Computed values

HSE06 gives interstitial O in amorphous InGaZnO4 (cooled at 270 K/ps) (at a site where it rests at charge 0 as a peroxide ion, with O bonded to Zn at 1.94 Å, Zn at 1.98 Å, and O bonded to Zn at 1.93 Å, In at 2.15 Å, Fermi level at the conduction band minimum, against ½O2) (remark: a learned potential made the glass; not checked against measurements, and a related check on crystals missed; a single hole may be bound too weakly; one site in one model) a formation energy in charge state -1 of 0.43 eV.

r²SCAN+rVV10//rev-vdW-DF2 predicts that CH2CHC adsorbed on Co/Si-terminated CoSi(100) precovered with 9.4 SiCl per nm² (1.17 nm² cell) (remark: the same calculation in rev-vdW-DF2 missed its lab check on clean surfaces; the layer rearranges into a higher form than its reference, and a lower one may exist; the slab's lower magnetic state isn't used) has a ΔE_form (ref. CH4(g) and H2(g)) of 6.85 eV and an adsorption energy penalty vs. the clean surface (positive = weaker binding) of 3.35 eV.